DFT results

formula & space group & method & remark & distance to the convex hull [meV atom⁻¹] & crystal density [g/cc] & formation enthalpy with spin-orbit coupling [eV/atom] \\
\hline
Na$_{3}$NdTm$_{2}$Te$_{6}$ (sodium neodymium thulium telluride) & No. 12 & r2SCAN+rVV10 & 4f levels left out & 4 & 5.85 & -1.538 \\